DFT results

1. cubic Ca(111)/tetragonal Ba2HfS4(001) interface, coincidence cell 2: r2SCAN+rVV10 (remark: this method failed a lab check: work of separation) W_sep 0.872 J m-2
2. Tc3Ir gate electrode on ZrO2: r2SCAN (remark: a learned potential made the glass) vacuum work function of the separated metal slab 4.40 eV, ideal work of separation with unrelaxed surfaces 2.62 J m-2
3. Mo0.25W0.75S2 on PtSeS: HSE06 with r2SCAN's spin-orbit shift theoretical energy gap of PtSeS 2.11 eV, theoretical energy gap of Mo0.25W0.75S2 2.05 eV
4. Fm-3m Co2MnGa(100) on F-43m GaAs(100), fit 2: r2SCAN+rVV10 with HSE06 band edges (remark: this method failed a lab check: a barrier's change between two metals on one substrate) n-type Schottky barrier height 0.966 eV, p-type Schottky barrier height 0.340 eV
5. P-3m1 BaMg2Sb2(10-11) on R3c BiFeO3(11-20): r2SCAN+rVV10 W_sep 1.14 J m-2, shortest interatomic distance across the interface 1.94 Å, potential step due to the interface dipole 0.229 eV
6. cubic Ge(100) with a cubic Rb2S(111) overlayer, coincidence cell 2: r2SCAN+rVV10 with HSE06 band edges valence band discontinuity ΔEv (positive if higher in Rb2S) -2.17 eV, conduction band discontinuity ΔEc (positive if higher in Rb2S) 0.116 eV
7. orthorhombic Rb2PtS2(001) contacted by cubic Ta3Al2C(100): r2SCAN+rVV10 with HSE06 band edges (remark: this method failed a lab check: a barrier's change between two metals on one substrate) n-type Schottky barrier height 0.625 eV, p-type Schottky barrier height 1.78 eV
8. I41/amd LuPO4(110) on P4mm BaTiO3(100): r2SCAN+rVV10 W_sep 0.900 J m-2, shortest interatomic distance across the interface 2.08 Å, potential step due to the interface dipole 0.597 eV